{"formula": "Pd_4 on single-layer MoS2", "case": "unreacted on the surface", "xc": "HSE06+D3(BJ)//r2SCAN+rVV10", "remark": "the same calculation in r2SCAN+rVV10 missed its lab check", "energy of the heaped or upright form less the flat-lying form [eV]": 0.29}